Pd in place of one Si atom 5.1 Å below the Si-terminated C49-TiSi2(021) surface, axes a < c < b
functional: rev-vdW-DF2
remark: the real surface would probably be partly covered by its own adatoms
perpendicular height of palladium measured from the outermost atoms of the clean surface: -5.15 angstrom
off-site displacement of Pd: 0.11 angstrom
d_min(Pd–Si): 2.50 angstrom
d_min(Pd–Ti): 2.70 angstrom
Bader charge of the palladium atom: -0.90 e
greatest distance moved by a host atom: 0.16 angstrom

Pd_Ru defect 4.4 Å below the Ru(10-11) surface
functional: rev-vdW-DF2
perpendicular height of palladium measured from the outermost atoms of the clean surface: -4.36 angstrom
off-site displacement of Pd: 0.01 angstrom
d_min(Pd–Ru): 2.68 angstrom
Bader charge of the palladium atom: -0.26 e
greatest distance moved by a host atom: 0.06 angstrom